MACE-MPA-0 (machine-learned potential) gives CsK2Ag3C6 (space group C2/m) a shear modulus (Hill average) of 14.76 GPa, a Young's modulus (Hill average) of 38.58 GPa, a Poisson's ratio (Hill average) of 0.307, a longitudinal speed of sound in a polycrystal of 4.114 km/s, a transverse speed of sound in a polycrystal of 2.171 km/s and an elastic Debye temperature of 241.4 K.

PET-OMat-S (machine-learned potential) predicts that trigonal CoRu7Nb2 (space group P3m1) has a bulk modulus of 240 GPa.

LDA gives tetragonal Co2RuMgC (space group P4/mmm) ((001)-plane biaxial strain: +3%, cell clamped out of plane) a calculated band gap of 0.0 eV.

HSE06 gives PtS2 (space group Pnnm) (on the lattice of NiS2) a density of states within about 0.2 eV of the Fermi level of 0.426 states/eV per atom.

r²SCAN gives HfTi3O8 (space group Cm) (-1% biaxial strain in the (001) plane) a hole mass (harmonic mean over directions) of 2.790 m_e, an energy relative to the unstrained cell of 2.338 meV/atom and a mean in-plane stress, positive in tension of -2.881 GPa.

rVV10 gives trigonal VW3S6Se2 (space group P3m1) (under 4 GPa) a density of states within about 0.4 eV of the Fermi level of 0.149 states/eV per atom, a spin polarisation near the Fermi level of -24.90 % and a largest spin moment on one atom of 0.678 μB.

SevenNet-l3i5 (machine-learned potential) predicts that monoclinic CdLi2SiS2Se2 (space group Cc) has an energy of formation of -0.9 eV/atom.

PET-OMat-S (machine-learned potential) gives tetragonal Sn3NiEu (space group I4mm) (-1.6% biaxial strain parallel to (001)) an energy relative to the unstrained cell of 4.361 meV/atom and a mean in-plane stress, positive in tension of -1.762 GPa.